Simulation summary

[LDA on r2SCAN+rVV10 geometries] a free-standing (011) film of 3 cation layers cut from antipolar orthorhombic (Pbca) HfO2, indexed on a 10.0 × 5.2 × 5.0 Å cell, bare (remark: not checked against measurements): parent-crystal ΔE vs. bulk monoclinic (P21/c) = 28.9 meV per cation
[ωB97X-D3(BJ)] the gas-phase protolysis ZrCl4 + N2H4 → Zr(NH2NH)Cl3 + HCl: Zr–Cl bond distance (reacting bond, first reactant) = 2.31 Å, Zr–Cl Mayer bond order in the first reactant (reacting bond) = 1.12, Hirshfeld charge of Zr in the first reactant = 0.63 e, length of the reacting H–N bond in the second reactant = 1.02 Å, H-N Mayer BO (reacting bond, reactant 2) = 0.99
[CCSD(T)//ωB97X-D3(BJ)] electron-induced dipolar dissociation of gaseous LaCl₂(NCO) into Cl⁻ and LaCl(NCO)⁺ (remark: not checked against measurements): thermochemical threshold at 0 K = 7.58 eV
[scalar-relativistic CCSD(T)] an isolated pair of neutral F and Zr atoms, lowest electronic state found, relative to the separate atoms (remark: not checked against measurements): potential energy of interaction with the atoms 1.3 Å apart = 5.536 eV, potential energy of interaction with the atoms 1.4 Å apart = 0.251 eV, potential energy of interaction with the atoms 1.5 Å apart = -3.044 eV, potential energy of interaction with the atoms 1.6 Å apart = -4.972 eV
[DD-RSH-CAM] trigonal Te, substitutional C atom (remark: an unsure finite-size correction; a charge may not be stable; unreliable, as a larger cell changes the relaxation energy greatly; this method missed its lab check on levels): mean phonon energy ħω for hole capture at q = -2 = 17 meV
[PBEsol on r2SCAN geometries] TaP (I41md), slip by [010] on (001), between atomic planes 1.90 Å apart (remark: not checked against measurements): unstable stacking fault energy γ_usf with relaxation only normal to the slip plane = 2480 mJ/m²
[ωB97M-V//ωB97X-D3(BJ)] dissociative attachment process e + MnOBr₂ → O + MnBr₂⁻ in the gas phase (remark: not checked against measurements; unsure, as CCSD(T) disagrees): thermochemical threshold at 0 K = 0.41 eV
[transition-state theory on ωB97M(2)//PBE0-D3(BJ)] gas-phase reaction BH2Br → BH + HBr (remark: not checked against measurements; the saddle lies below the separated products): base-10 logarithm of the high-pressure limiting rate constant (in s⁻¹) at 200 °C = -32.6, base-10 logarithm of the high-pressure limiting rate constant (in s⁻¹) at 300 °C = -24.3, base-10 logarithm of the high-pressure limiting rate constant (in s⁻¹) at 400 °C = -18.5
[PBEsol on rescaled r2SCAN geometries] cubic Ta (Im3̄m), substrate-free layer, 1.17 nm thick, parallel to the (110) plane, thickness: 5 atomic layers, top-side adsorbate: ordered N at 6.5 atoms/nm², temperature: 300 K, transport direction: [001] (remark: not checked against measurements): conductance per unit width in the ballistic limit = 21.2 G₀/nm, G_ballistic/A = 1.42 ×10¹⁵ S/m², ballistic conductance per unit area relative to bulk = 0.766, electrical conductivity normalized to the bulk value for the same constant relaxation time = 0.591, G_bal/G_bal,clean along the same crystal direction = 0.846
[HSE06 ΔSCF on r2SCAN+rVV10 geometries] hydroxylated monoclinic ZrO2(-111), with 2.3 terminal OH, 2.3 bridging OH and 2.3 H2O per nm², surface Zr atom (bonded to 7 O; 2.7 Å below the surface's top heavy atom; one of 9 alike) (remark: its lab check passed, but had no case like this; its calibration, in a metal, may not carry over; less sure for a transition metal in a compound): Zr 3d5/2 ionization potential (IP, relative to vacuum, aligned to one experimental line) = 186.39 eV
[PBEsol] monoclinic (P21/c) HfO2 with Al on 6.25% of the cation sites and Nb on 6.25% of the cation sites, clamped to the polar phase's (001) plane at 0% biaxial strain, in its own lowest orientation, one quasi-random Hf28Al2Nb2O64 cell (remark: not checked against measurements): calculated band gap Eg (counting any defect levels) = 3.1 eV
[DD-RSH-CAM] MgAl₂O₄ spinel (Fd3̄m), Cu interstitial (remark: a lower state may be missing; this method missed its lab check on levels): full width at half maximum of the emission band at 300 K for hole capture at charge +1 = 0.86 eV
[LAK ΔSCF on r2SCAN geometries] amorphous In-Zn-O with In:Zn = 1:2, In atom (with a share of the trapped electrons; neighbours O at 2.08, 2.13, 2.20 and 2.26 Å; nearest metal In at 2.82 Å; 4.81 Å from the defect) at an O vacancy holding one H (charge -1; as H on metal; the missing O was bonded to 1 In and 2 Zn; nearest metals Zn at 1.8 Å, Zn at 2.0 Å, In at 2.2 Å, In at 3.2 Å and Zn at 3.3 Å) (remark: not checked against measurements; a learned potential made the glass; it may ionize in a larger cell; metals trap two of the electrons, and in HSE06 such forms are almost never as stable as charge +1; without the cell's charged background, about 0.2 eV higher per unit of positive charge): In 3d core-level shift (CLS) from the mean In binding energy in the pristine film = -0.37 eV
[r2SCAN] interstitial F at the coincidence interface of RuAl(110) with Ta-terminated WC-type TaN(0001), one solute atom per 1.51 nm², matched at 6:10 surface cells, rotated by 24.7°, TaN strained by 1.6% and -0.5% (remark: this method missed its lab check; an idealized interface, with no sites tried inside the TaN; its electronic state is unsure; the host has moments that may be an artifact; the conductor would break within itself first): solute-induced change in the work of separation per solute atom in the Rice-Wang model, solute on the TaN side after fracture (negative = embrittling) = -3.94 eV, change in work of separation per unit area, solute on the TaN fracture surface = -0.42 J/m^2
[rev-vdW-DF2] β-Si₃N₄(0001) with surface densities of 6.0 nm⁻² for OH and 6.0 nm⁻² for NH, ordered monolayer of the silanetriol C12H28O3Si (O-H* + R-Si(OH)3 → O-Si(OH)2R* + H2O, R = dodecyl), coverage 2 molecules nm⁻², 1 per surface cell (remark: this kind of calculation missed its lab check; the silanes aren't cross-linked): monolayer height, measured from the uncoated surface's highest atom to the molecules' highest atom with H omitted = 7.4 Å
[HSE06] zinc-blende GaSb (F-43m), Hf on Ga's site: nearest-neighbour Hf–Ga distance, charge state 0 = 2.81 Å, Hf displacement from the ideal lattice site, charge state 0 = 2.44 Å, nearest-neighbour Hf–Ga distance, charge state -1 = 2.79 Å, Hf displacement from the ideal lattice site, charge state -1 = 2.46 Å
[r2SCAN on r2SCAN+rVV10 geometries] 2H-WS₂ (P63/mmc) with a substitutional Ta_W density of 5.7×10²⁰ cm⁻³ (3.12% of the W sublattice), layered bulk crystal, periodic neutral dopants, pristine r2SCAN+rVV10 cell, no SOC (remark: the same calculation in HSE06 missed its lab check): hole Drude effective mass = 0.781 m0, intraband plasma frequency = 1.01 eV
[PBEsol on rescaled r2SCAN geometries] Mo (Im-3m), Al-O pair (Al on Mo's site and interstitial O), 108-site supercell, 1.77 Å apart, sharing no host neighbours, O beside 5 Mo (remark: not checked against measurements; the interaction reaches far, so further shells and periodic images may matter): binding energy of the complex (positive if association is favoured) = 1.015 eV
[LAK + defect scattering theory] orthorhombic Al₆Re (Cmcm), Re on the Al site, Wyckoff position 8e (Al) (remark: not checked against measurements; only the initial slope, as a whole at.% may add far less): Δρ0,avg/c in the dilute limit = 93.9 μΩ cm per at.%
[RPBE ΔSCF on r2SCAN+rVV10 geometries] pristine iridium (111) substrate, N atom (in C6H18HfN3; bonded to 2 C and Hf, and to Ir of the surface; one of 2 alike) of the adsorbed product of the step Hf(NMe2)4 → Hf(NMe2)3* + NMe2*, adsorbate coverage of 0.98 per nm² (remark: its lab check passed, but had no case like this; the product may have lower forms): N 1s core-electron binding energy (CEBE) from EF on a scale anchored to one measured line = 398.63 eV
[r2SCAN + SOC + Boltzmann transport with a constant mean free path] cubic Lu₄Ru₇Ge₆ (Im3̄m), at the r2SCAN equilibrium geometry (remark: the same calculation in r2SCAN missed its lab check; the mean Hall coefficient's sign depends on the scattering that is assumed): ordinary Hall coefficient for ωcτ ≪ 1 at 295 K (RH < 0 for electrons) = 1.33 ×10⁻¹⁰ m³/C
[harmonic transition-state theory on optB88-vdW//rev-vdW-DF2] the reaction cyclo[C(CHCH3)CHCHCHCH]* → cyclo[C(CHCH2)CHCHCHCH]* + H* on Si-terminated IrSi(011) (axes b < a < c) (remark: the same calculation in rev-vdW-DF2 missed its lab check on barriers): log10 kf(200 °C) in s⁻¹ = 1.1, log10 kf(300 °C) in s⁻¹ = 3.2, log10 kf(400 °C) in s⁻¹ = 4.6, log₁₀(k_−1/s⁻¹), reverse step, per site with θ = 1 for each reacting adsorbate, T = 300 °C = 6.3, log10 of the reactive sticking coefficient at 300 °C = 0.0
[r2SCAN with HSE06 band edges] Si2ON2 (Cmc21), Se on O's site, in the growth that favours it most, with chemical potentials relative to the elements of -0.77 eV for Se and -4.66 eV for O (remark: not converged with the cell's size; not checked against measurements): formation energy in the +1 charge state with the Fermi level at the valence band maximum = 0.31 eV, formation energy in the 0 charge state with the Fermi level at the valence band maximum = 1.13 eV, formation energy with the Fermi level at midgap = 1.13 eV
[LAK ΔSCF on r2SCAN geometries] a-In–Ga–Zn–O with cation ratio In:Ga:Zn = 2:3:1, Ga atom (with a share of the trapped electrons; neighbours O at 1.82, 1.91 and 1.92 Å; nearest metal In at 2.69 Å; 1.37 Å from the defect) at an O vacancy (charge 0; the missing O was bonded to 1 In, 1 Ga and 1 Zn; nearest metals Ga at 1.4 Å, Zn at 2.0 Å, In at 2.0 Å, In at 3.3 Å and Zn at 3.4 Å) (remark: not checked against measurements; a learned potential made the glass): Ga 2p core-level shift (CLS) from the mean Ga binding energy in the pristine film = -0.25 eV
[HSE06 on r2SCAN geometries] amorphous In-Zn-O with In:Zn = 1:3, Zn atom (bonded to 5 O at 1.96 to 2.32 Å), quenched, defect-free, sample ID 4 (remark: such values missed their lab check; a learned potential made the glass): QCC C_Q for Zn-67 = -23.5 MHz
[r2SCAN] InGaZnO₄ with an amorphous structure, In atom (bonded to 5 O; 3.04 Å from the defect) at interstitial H (charge -1; as a hydroxyl; nearest metals Ga at 2.3 Å, In at 2.4 Å, Ga at 2.4 Å, Ga at 2.6 Å and In at 3.0 Å) (remark: not checked against measurements; a learned potential made the glass; metals trap two of the electrons, and in HSE06 such forms are almost never as stable as charge +1; includes a lasting rearrangement of the glass; without the cell's charged background, about 0.2 eV higher per unit of positive charge; with the core hole its sign may differ): In 1s binding energy shift in the initial-state approximation, relative to the In mean in the pristine film = 0.40 eV, ΔEB(In 1s, initial state) with respect to the same site in the defect-free cell = 0.24 eV
[r2SCAN-D4/SMD//B3LYP-D4] Si-Ge bond-breaking step in wet etching of SiGe (modeled by the SiH₂(OH)-Ge(GeH₃)₃ cluster) by liquid water, direct reaction in pure water with 3 more waters included explicitly, no intermediate adduct (remark: this method missed its lab check): Gibbs free energy of association of the separated reactants into the reactant complex at 25 °C = 14.1 kJ/mol, free energy of activation for the first step (Si–O bond formation with Si–Ge bond scission and H transfer) measured from the separated reactants at 25 °C = 59.0 kJ/mol, relative Gibbs energy ΔG of the intermediate (bond cleaved, incoming group bound to the central atom, 25 °C, separated reactants as zero) = 36.1 kJ/mol, Gibbs free energy change from the isolated reactants to the second transition state (hydrogen transfer) at 25 °C = 34.4 kJ/mol, free energy of the product complex with respect to the isolated reactants at 25 °C = -58.5 kJ/mol
[scalar-relativistic r2SCAN] two-atom system of uncharged He and La in free space, best candidate found for the electronic ground state: HOMO energy at 1.4 Å = -3.11 eV, HOMO energy at 1.5 Å = -3.07 eV, HOMO energy at 1.6 Å = -3.05 eV, HOMO energy at 1.8 Å = -3.02 eV, HOMO energy at 2 Å = -3.00 eV, HOMO energy at 2.2 Å = -2.99 eV
[DD-RSH-CAM] rhombohedral Pb₂ZrTiO₆ (R3m), W atom occupying a Pb lattice site, substitutional site 3a, coordination number 9 with O ligands, mean bond length at the site 2.77 Å (remark: a further charge may be stable): highest stable charge q = 4 e, q_min (lowest stable charge state) = -4 e
[r2SCAN] a-In–Ga–Zn–O with cation ratio In:Ga:Zn = 4:2:3, In atom (neighbours O at 2.12, 2.19, 2.19, 2.23, 2.24 and 2.47 Å; nearest metal Zn at 3.09 Å; 4.97 Å from the defect) at an O vacancy (charge +1; the missing O was bonded to 3 In and 1 Zn; nearest metals Zn at 2.0 Å, In at 2.1 Å, In at 2.6 Å, In at 3.1 Å and Zn at 3.6 Å) (remark: not checked against measurements; a learned potential made the glass; it may ionize in a larger cell; this method's Ga and In couplings were 30 to 70% too small in two measured radicals; the isotropic part lacks core polarization; this form is never the stable one in HSE06): isotropic hyperfine parameter a for In-115 = 233 MHz, principal ¹¹⁵In hyperfine coupling constant of least magnitude = 228 MHz, ¹¹⁵In hyperfine interaction along the principal axis of second-strongest coupling = 229 MHz, largest-magnitude principal value of the ¹¹⁵In hyperfine tensor = 242 MHz
[RPBE//rev-vdW-DF2] an adlayer of SiH3 on Si-terminated NbSi2(10-12), 1.53 nm² cell (remark: not checked against measurements): E_f per adsorbate at 0.7 nm⁻² (average, referenced to SiH₄(g) and H₂(g)) = -0.41 eV, E_f per adsorbate at 2.6 nm⁻² (average, referenced to SiH₄(g) and H₂(g)) = -0.42 eV, E_f per adsorbate at 3.9 nm⁻² (average, referenced to SiH₄(g) and H₂(g)) = -0.34 eV, E_f per adsorbate at 5.2 nm⁻² (average, referenced to SiH₄(g) and H₂(g)) = -0.29 eV, E_f per adsorbate at 6.5 nm⁻² (average, referenced to SiH₄(g) and H₂(g)) = -0.12 eV, E_f per adsorbate at 7.8 nm⁻² (average, referenced to SiH₄(g) and H₂(g)) = 0.04 eV
[ωB97M-V//ωB97X-D3(BJ)] dissociative attachment process e + TaHF₂ → H⁻ + TaF₂ in the gas phase (remark: not checked against measurements; a ground state's spin is unsure): thermochemical threshold at 0 K = 2.48 eV